[r2SCAN+rVV10] BaCl6Sn2 (space group P-31m): shear modulus = 6 GPa, Young's modulus = 17 GPa
[diffusion Monte Carlo on cohesion (with LDA's fixed nodes)] BaF4Zn (space group Cmc2_1): cohesive energy by diffusion Monte Carlo = 4.52 eV per atom
[diffusion Monte Carlo on cohesion (with LDA's fixed nodes, against r2SCAN)] zinc-blende BP (space group F-43m): correction by diffusion Monte Carlo to the cohesive energy = -0.07 eV per atom
[r²SCAN] B2MoTa (space group Amm2): bulk modulus = 312 GPa